Task: estimate the r2SCAN meta-GGA result for a random alloy of Pd0.25Rh0.75Si (Pnma).
Answer: enthalpy of mixing -22.1 meV atom⁻¹, Ω (regular solution model) -0.236 eV per shared site, mass per unit volume 7.81 g/cc and (V − V$_{Vegard}$)/V$_{Vegard}$ 0.5 %

Task: estimate the r²SCAN+rVV10 result for a (10$\bar{1}$0)-oriented Th$_5$Bi$_3$ surface (No. 193) (Bi-terminated, with Th beneath).
Answer: surface formation energy 1.07 J m-2